Simulation summary

Calculations on the uranium nickel arsenide UNiAs₂ (#129) with MACE-MPA-0 (machine-learned potential) (remark: not the ground state) yield a formation enthalpy of -0.60 eV/atom.
With SCAN+rVV10, we obtain for Ti2Rh2ZnGa (C2/m) (remark: doubtful: it includes the strain energy of another functional's geometry) a formation enthalpy of -0.77 eV/atom.
With RPA@r2SCAN, we obtain for β-MoNi₄ a formation enthalpy of -0.02 eV/atom.
Calculations on the vanadium molybdenum selenide V₂MoSe₆ (#1) (P1-ordered) with BEEF-vdW (remark: doubtful: it includes the strain energy of another functional's geometry) yield a formation enthalpy of -0.59 eV/atom.
Calculations on the Pt-Zn compound Pt₅Zn (#123) with OFR2 yield a formation enthalpy of -0.19 eV/atom.
With PBEsol, we obtain for wolframite indium tantalate a formation enthalpy of -2.44 eV/atom.
With PET-OMAD-S (machine-learned potential), we obtain for ordered LaAs₀.₅Sb₀.₅ (#227) a formation enthalpy of -1.23 eV/atom.
With PET-OMAD-S (machine-learned potential), we obtain for the Ag-Cu-Al compound Ag₄Cu₃Al (#139) a formation enthalpy of 0.01 eV/atom.